Computed values

GGA-PBEsol gives Zr4B2TeSe [P-6m2, #187] a DOS near E_F (about ±0.2 eV) of 0.514 states/eV per atom, a shear modulus (VRH average) of 90.50 GPa, a Young's modulus (Voigt–Reuss–Hill average) of 221.8 GPa, an elastic constant C11 of 224.5 GPa, an elastic constant C12 of 78.81 GPa and an elastic constant C13 of 87.82 GPa.
TPSSh predicts that BaHfV2O8 [P-3m1] (+2% biaxial strain in the (10-10) plane) has a calculated min. direct gap of 4.091 eV.